Calculated properties

Q: What does DFT (PBEsol) give for NaO3 (Imm2)?
A: The electronic density of states near the Fermi level (within about 0.4 eV) is 0.394 states/eV per atom and the ω_max(Γ) of the simulation cell is 1079 1/cm.